First-principles data

Q: What does MS2 give for rhombohedral Li2SiSeO6 (R3) (in the unit cell of Li2SiTeO6)?
A: The mh* (harmonic average over directions) is 2.846 m0.

Task: estimate the DFT (PBEsol) result for K2Ga2As3 (P21/c) (+2.25% uniaxial strain along [100], other dimensions held).
Answer: mh* (harmonic average over directions) 0.354 m0, E(ε) − E(0) 2.747 meV atom⁻¹ and uniaxial stress σ (positive in tension) 1.496 GPa